Simulation summary

Formula	Space group	measured	Theory	Remark	Result
C6ON4Se4	Cm, monoclinic	-	G0W0@r²SCAN	-	calculated excess of the least direct gap over the band gap by G0W0, before the exciton 0.10 eV
CrNiC	Pmm2, orthorhombic	-	DFT-r2SCAN	-	volume 9.1 Å³ per atom
VO2(M1)	-	band gap 0.6 eV (298 K)	r²SCAN+U	-	calculated band gap 0.50 eV
Fe3Ti2N3	I4/mmm	-	DFT-r2SCAN	-	bulk modulus 144 GPa
(100) FeCo2Ga4 surface	P4/mmm, tetragonal	-	DFT-r2SCAN	-	surface energy 1.74 J/m²
SrPrTc2O5N	I222, orthorhombic	-	DFT-r2SCAN	-	density 6.96 g/cm³; energy above competing phases 43 meV/atom
Cr8B	Pmmn, orthorhombic	-	DFT-r2SCAN	-	largest atomic moment 2.46 μB; magnetisation 0.00 T; size of the spin polarisation at Fermi level 0.00 %
BaNi2SiO6	P-6c2, hexagonal	-	r²SCAN+U	-	magnetic moment 0.00 μB per atom
(10-1) La14Cr14O39 surface	C2, monoclinic	-	r²SCAN+U	may be polar	surface energy 1.53 J/m²
Cu4GeO6	C222, orthorhombic	-	a test of r²SCAN+U's magnetic order (no splitting calculated)	not an altermagnet	mean altermagnetic splitting in HSE06 0.000 eV
Mn22GaB6	F-43m, cubic	-	r²SCAN+DMFT at 600 K with a fixed double counting, paramagnetic	-	paramagnet's gap by DMFT 0.0 eV; instantaneous local moment by DMFT 3.37 μB; lasting local moment by DMFT 3.08 μB
Li6Al3TaF20	Cmm2, orthorhombic	-	G0W0@r²SCAN	-	least direct gap by G0W0 from r2SCAN 7.37 eV; excess of the least direct gap over the band gap by G0W0 from r2SCAN 0.00 eV